DFT results

According to DFT-r2SCAN, a neutral O vacancy (site 2 of 3) in BaPtAs2O8 (C2/m) (36-atom cell, from the pure elements) has a formation energy of 2.10 eV.
According to DFT-HSE06, monoclinic CoIrSb2P2 (Pc) has an energy of mixing from IrSbP and CoSbP in the P21/c structure of 21.10 meV/atom.